Q: What does PBEsol give for a neutral Cd vacancy (next to 4 S) in Cd5S2Se2Te (I-4m2) (30-atom cell)?
A: The calculated widest gap near the Fermi level is 0.853 eV and the calculated gap between filled and empty levels is 0.000 eV.